Simulation summary

scheelite-type NbDyO₄(001) by the study of adsorption in HSE06+D4 (starting from r2SCAN's structures) → ΔE_ads(OH) at the HSE06-D4 level 1.652 eV
BiLa₃O₆ (space group Ibca) by r²SCAN → bulk modulus 120 GPa
Zn5Te4Se (space group I-4), (130) surface by r2SCAN+rVV10 → E_surf 0.58 J/m2
ZrMgO₃ (space group R3c), Ti on the Zr site (TiZr) by the study of a defect (r2SCAN, against HSE06's band edges, with one trapped carrier's self-interaction removed) → defect formation enthalpy at mid-gap EF under the growth conditions most favourable to the defect 0.29 eV
Zr₂BS MAX phase by PBEsol → modulus of rigidity (G) 108 GPa, elastic modulus 262 GPa
InGaBi2 (space group I-42d) by r²SCAN → net spin moment 0.00 μB per atom
GaCoEr(101) (space group Pnma) by r²SCAN (remark: on (101), N next to Er, H to Co and Er) → r2SCAN NH₃* dissociation barrier 0.74 eV, NH₃ dissociated-state energy with the fragments next to each other (r2SCAN meta-GGA) -1.85 eV, energy of the NH₃ dissociation transition state with the r2SCAN functional -0.327 eV
VMn₂O₅(201) (space group Pnma) by r2SCAN+rVV10 → E_surf 0.97 J/m2
Zn2Si2SbAs3 (space group C2) by r²SCAN → bulk modulus 71 GPa
WAl4 (space group Cm), (11-1) surface by r²SCAN → E_surf 1.59 J/m2
Ga₂NiGd (space group Cmmm) by r²SCAN → net spin moment 0.00 μB per atom
Ag₃Ge₅P₆ (space group I4̄3m), interstitial Cu (Cuᵢ) by the study of a defect (r2SCAN, against HSE06's band edges) → defect formation enthalpy at mid-gap EF under the growth conditions most favourable to the defect 1.47 eV, energy to form the interstitial from its elemental reservoir at a mid-gap Fermi level 0.99 eV
AlZnNi₃Y (space group P6̄2m) by r²SCAN → E_form -0.50 eV/atom
Hf₃Sc₄O₁₂ (space group P1̄) by r²SCAN → volumetric mass density 6.84 g/cm³, formation energy with respect to competing phases 17 meV/atom, atomization energy per atom 7.47 eV/atom
GaCu₂BSe₄ (space group I4̄), neutral Cu monovacancy (VCu) by r2SCAN with the RPA's correction → formation energy of a neutral Cu vacancy including the random phase approximation correction 0.49 eV
Ho₅SiS₄(001) (space group I4/m) by RPBE → RPBE molecular adsorption energy of N₂ -0.23 eV